Computed values

compound & symmetry & case & functional & remark & result \\
\hline
intermetallic RuCu & R-3m, No. 166 & (10-10) surface plane, 6.0 Å thick film & PBE & doubtful: it includes the strain energy of another functional's geometry & surface energy per unit area 2.1 J m⁻² \\
Sb2Se3 & Pnma, No. 62 & Cl incorporated on the Se sublattice (Cl_Se) (3-fold site), site fraction 1/24 & PBE+D3(BJ) & - & a-axis lattice constant 11.60 Å; b-axis length 4.016 Å; cell length c 11.34 Å; mean dopant-site bond length (CN = 3) 2.908 Å; relative change in mean atomic volume 0.296 % \\
SnSb (tin antimonide) & - & (100) film, thickness t ≈ 9 Å & PBE & - & electron work function 4.3 eV \\
Hf2ZrC3 (hafnium zirconium carbide) & Immm, No. 71 & (0 0 1) surface plane, 4.9 Å thick film & LDA & - & mean NN distance 2.245 Å; film thickness (nucleus to nucleus) 3.170 Å; shortest interatomic contact 2.219 Å \\
ordered LiTa0.5Nb0.5O3 & R3, No. 146 & neutral Nb-site vacancy (V_Nb), 40-atom supercell, elemental reference states & PET-OMat-S (machine-learned potential) & - & formation energy 16.4 eV \\
Ti3NbCN3 & R3m, No. 160 & neutral Ti-site vacancy (V_Ti) (site 1 of 3), 32-atom supercell, elemental reference states & MACE-MPA-0 (machine-learned potential) & - & formation energy 3.3 eV \\
GeSSe & - & neutral S on the Se site (S_Se) in a sheet, periodic cell with 36 atoms & LDA & doubtful & conduction band minimum below the vacuum level 6.0 eV \\
PdSeS & Pca21, No. 29 & - & PBEsol & - & ΔH_f -0.3 eV/atom \\